DFT results

Crystal & Space group & Case & Theory & Remark & Result \\
\hline
SrWO4 & C2/c, monoclinic & cadmium-on-tungsten substitution, substituted fraction x = 1/4 & DD-r2SCANH & - & computed E_gap (HOMO-LUMO) 4.468 eV; total magnetic moment per cell 4 μ_B; largest single-site spin moment (m_max) 0.888 μ_B \\
ordered ZrS1.5Te0.5 & C2/m, monoclinic & - & DFT-r2SCAN & - & computed E_gap (HOMO-LUMO) 0.146 eV \\
L12 Pd3Sn & Pm-3m, cubic & gallium-on-palladium substitution, substituted fraction x = 1/24 & DFT-HSE06 & - & computed E_gap (HOMO-LUMO) 0.000 eV \\
NbS2Br2 & - & tellurium-on-bromine substitution in a sheet, substituted fraction x = 1/12 & sX-LDA & - & computed E_gap (HOMO-LUMO) 1.083 eV; total magnetic moment per cell 1 μ_B; largest single-site spin moment (m_max) 0.641 μ_B \\
PbCdSn2Te4 & P2/m & - & rMS-RPBEl & - & computed E_gap (HOMO-LUMO) 0.000 eV \\
ordered In0.5Ga0.5Se & P-6m2, hexagonal & chlorine-on-selenium substitution (site 2 of 4), substituted fraction x = 1/24 & optB88-vdW & - & computed E_gap (HOMO-LUMO) 0.000 eV \\
CsKCd2Sb2 & P-3m1, trigonal & indium-on-cadmium substitution, substituted fraction x = 1/8 & AM05 & doubtful: the moment doesn't fit the electron count, so bands are partly filled on this k-mesh & computed E_gap (HOMO-LUMO) 0.000 eV \\
orthorhombic CuGeO3 & Pmma & - & rVV10 & not the ground state & computed E_gap (HOMO-LUMO) 0.077 eV \\
MgZn3Si2O8 & C2 & neutral Si vacancy, 28-atom cell & DFT-HSE06 & - & computed E_gap (HOMO-LUMO) 2.629 eV; total magnetic moment per cell 4 μ_B; largest single-site spin moment (m_max) 0.749 μ_B \\
Pb5S3SeTe & Imm2, orthorhombic & neutral sulfur vacancy (site 3 of 3), 30-atom supercell & DD-r2SCANH+SOC & - & computed E_gap (HOMO-LUMO) 0.062 eV \\
SrV4O10 & P-1, triclinic & nickel-on-vanadium substitution (site 3 of 4), substituted fraction x = 1/8 & r2SCANh & - & computed E_gap (HOMO-LUMO) 1.241 eV; total magnetic moment per cell 5 μ_B; largest single-site spin moment (m_max) 1.720 μ_B \\
NiC4N6 & P4_2/mnm, tetragonal & boron-on-carbon substitution, substituted fraction x = 1/16 & RS-DDH & - & computed E_gap (HOMO-LUMO) 3.091 eV; total magnetic moment per cell 9 μ_B; largest single-site spin moment (m_max) 1.773 μ_B \\
In7GaPAs7 & P1 & Sn substituting for As (site 5 of 7), 1 in 14 & DFT-HSE06 & - & computed E_gap (HOMO-LUMO) 0.000 eV \\
Ta3Al2C & P4_132, cubic & boron-on-carbon substitution, substituted fraction x = 1/4 & SCAN+rVV10 & - & computed E_gap (HOMO-LUMO) 0.000 eV \\
LaLuCu2O2Se2 & P4mm, tetragonal & neutral oxygen vacancy, 32-atom supercell & TM & - & computed E_gap (HOMO-LUMO) 0.377 eV \\
KCuTe & P6_3/mmc, hexagonal & neutral interstitial tellurium, 24-atom supercell & DFT-PBEsol & - & computed E_gap (HOMO-LUMO) 0.036 eV \\
CuInTe2 & I-42d, tetragonal & aluminum-on-indium substitution, substituted fraction x = 1/8 & DFT (LDA) & - & computed E_gap (HOMO-LUMO) 0.118 eV \\
In6PAs2Sb3 & Cm, monoclinic & neutral arsenic vacancy (site 2 of 2), 24-atom supercell & optB86b-vdW & - & computed E_gap (HOMO-LUMO) 0.000 eV \\
TiBr2 & C2/m, monoclinic & neutral bromine vacancy (site 2 of 2), 36-atom supercell & HSE06+D3(BJ) & - & computed E_gap (HOMO-LUMO) 0.920 eV; total magnetic moment per cell 1 μ_B; largest single-site spin moment (m_max) 1.449 μ_B \\
B1 ZnO & - & neutral zinc vacancy, 32-atom supercell & DD-PBE0 & - & computed E_gap (HOMO-LUMO) 0.000 eV; total magnetic moment per cell 2 μ_B; largest single-site spin moment (m_max) 0.129 μ_B \\
ordered In0.25Ga0.75Sb & Pmm2, orthorhombic & neutral indium-on-gallium antisite (site 1 of 2), 32-atom supercell & r2SCAN+rVV10+SOC & doubtful: the k-points may have missed a band edge, or a crossing of bands & computed E_gap (HOMO-LUMO) 0.000 eV \\
HfTi2VO8 & Cm, monoclinic & sulfur-on-oxygen substitution (site 2 of 8), substituted fraction x = 1/32 & DFT-HSE06 & - & computed E_gap (HOMO-LUMO) 2.812 eV; total magnetic moment per cell 4 μ_B; largest single-site spin moment (m_max) 1.012 μ_B \\
RaFeTeO6 & P312, trigonal & neutral interstitial fluorine atom, 27-atom supercell & DFT-PBEsol & - & computed E_gap (HOMO-LUMO) 0.000 eV \\
SbTe & P-3m1, trigonal & cadmium-on-antimony substitution (site 1 of 3), substituted fraction x = 1/18 & r2SCAN+rVV10 & - & computed E_gap (HOMO-LUMO) 0.000 eV \\
BeCu2SnTe4 & I-4, tetragonal & silver-on-copper substitution (site 1 of 2), substituted fraction x = 1/8 & PBE0 & - & computed E_gap (HOMO-LUMO) 1.534 eV \\
hexagonal GaTe & P6_3/mmc, hexagonal & beryllium-on-tellurium substitution, dopant: Be, 25% & DFT-HSE06 & - & computed E_gap (HOMO-LUMO) 0.000 eV \\
rock-salt SnSe & - & - & DFT-HSE06 & doubtful: the k-points may have missed a band edge, or a crossing of bands & computed E_gap (HOMO-LUMO) 0.032 eV \\
PbSnO3 & C2/c, monoclinic & nitrogen-on-oxygen substitution (site 1 of 3), substituted fraction x = 1/24 & DD-RSH-CAM & - & computed E_gap (HOMO-LUMO) 2.384 eV; total magnetic moment per cell 1 μ_B; largest single-site spin moment (m_max) 0.563 μ_B \\
Ga6Ge5 & R-3c, rhombohedral & neutral germanium-on-gallium antisite, 44-atom supercell & DFT (LDA) & - & computed E_gap (HOMO-LUMO) 0.000 eV \\
chalcopyrite CuInSe2 & I-42d, tetragonal & mercury-on-copper substitution, substituted fraction x = 1/8 & DFT-r2SCAN & - & computed E_gap (HOMO-LUMO) 0.000 eV \\
YO & R-3m & neutral O vacancy, 28-atom cell & HSEsol & - & computed E_gap (HOMO-LUMO) 0.029 eV \\
SrSnGeO5 & C2/c, monoclinic & bismuth-on-germanium substitution, substituted fraction x = 1/4 & sX-LDA & - & computed E_gap (HOMO-LUMO) 1.179 eV; total magnetic moment per cell 1 μ_B; largest single-site spin moment (m_max) 0.292 μ_B \\